Computed values

Within rev-vdW-DF2, a (01-15)-oriented surface of As<sub>3</sub>Se<sub>2</sub> in R-3m, rhombohedral is found to have a surface energy per unit area of 0.3 J/m².

Within r2SCAN, a (010)-oriented surface of TaHf<sub>7</sub>O<sub>16</sub> in P1, triclinic is found to have a surface energy per unit area of 1.4 J/m².

Within r2SCAN+rVV10, a (11-20)-oriented surface of W<sub>2</sub>Ta<sub>5</sub> in R-3m, rhombohedral is found to have a surface energy per unit area of 3.1 J/m².

Within r2SCAN+rVV10, a (111)-oriented surface of ScKSe<sub>4</sub> in P4/nbm, tetragonal is found to have a surface energy per unit area of 0.5 J/m².

The (010) surface of Ba2PrGaS5 in Ima2 was studied in r2SCAN, where its surface energy per unit area equals 0.6 J/m².

A (111)-oriented surface of NaTl-type AlLi was studied in r2SCAN, where its surface energy per unit area equals 0.7 J/m².

The (001) surface of RaAg2GeS4 in I-42m was studied in r2SCAN (remark: may be polar), where its surface energy per unit area equals 0.7 J/m².

Within r2SCAN, a (10-1)-oriented surface of Ta<sub>2</sub>InBiO<sub>8</sub> in P-1, triclinic is found to have a surface energy per unit area of 0.9 J/m².

Within r2SCAN, a (100)-oriented surface of Rh<sub>2</sub>NiHf in P4/mmm, tetragonal is found to have a surface energy per unit area of 2.4 J/m².

Within r2SCAN+rVV10, a (011)-oriented surface of Cu<sub>2</sub>MgSr<sub>2</sub> in Immm, orthorhombic is found to have a surface energy per unit area of 0.7 J/m².

A (011)-oriented surface of GaCu<sub>2</sub>Te<sub>3</sub> in Imm2, orthorhombic was studied in r2SCAN, where its surface energy per unit area equals 0.4 J/m².

Within r2SCAN, a (131)-oriented surface of GaV<sub>20</sub>Si<sub>4</sub>C<sub>7</sub> in Cmm2, orthorhombic is found to have a surface energy per unit area of 3.0 J/m².

Within r2SCAN, the (100) surface plane of Na₈TbPaMo₈O₃₂ in I4̄, #82 (remark: perhaps lowered by a distortion) is found to have a surface energy per unit area of 0.7 J/m².

Within r2SCAN, a (100)-oriented surface of Sn<sub>5</sub>Pd<sub>5</sub>Nd<sub>3</sub> in C2/m, monoclinic is found to have a surface energy per unit area of 0.9 J/m².

Within r2SCAN, a (201)-oriented surface of MnHg<sub>7</sub>Rb<sub>16</sub>F<sub>32</sub> in P4/mmm, tetragonal is found to have a surface energy per unit area of 0.3 J/m².

Within r2SCAN, a (110)-oriented surface of AlLiCl<sub>4</sub> in P-42c, tetragonal is found to have a surface energy per unit area of 0.1 J/m².